Calculated properties

Nb14CoAl6C7 (space group P63/m, hexagonal) by r2SCAN (remark: the magnetic order is undecided) → maximum local magnetic moment 1.99 μ_B, saturation magnetisation μ_0M_s 0.00 T, abs(P(E_F)) 0.00 %, E(lowest non-FM order) − E(FM) 0.0 meV per magnetic atom
Pd2USe4 (space group I41/a, tetragonal) by HSE06 → calculated direct gap E_g^dir 0.83 eV
RbSc2Hf5N8 (space group R-3m, rhombohedral) by LDA → surface area fraction of the dominant form on the equilibrium crystal shape 65 %, equilibrium crystal shape (ECS) elongation 1, equilibrium morphology sphericity 0.66
GeMo31O47N (space group P1, triclinic) by r²SCAN+U → density ρ 6.59 g/cm^3, formation energy with respect to competing phases 36 meV atom⁻¹